1. second transition state in the aqueous cleavage of the Si-P bond of SiH2(OH)-PH2 (a cluster model of phosphorus-doped silicon) by F⁻, 3 further explicit waters, etchant at 1 mol/L, associative path; at this point: Si-P breaks: ωB97M-V/SMD//B3LYP-D4 bond order (Wiberg) of the Si–P linkage to the departing fragment 0.21, IAO partial charge of the central Si 1.38 e, IAO-derived partial atomic charge on the P being displaced -0.61 e